First-principles data

At the r²SCAN level, La1 Mo1 N3 (R3c, no. 161) shows a shear modulus μ of 49 GPa and a Young modulus of 132 GPa. According to r²SCAN, B2 Cr2 V1 (Cmmm, no. 65) has a shear modulus μ of 227 GPa and a Young modulus of 546 GPa.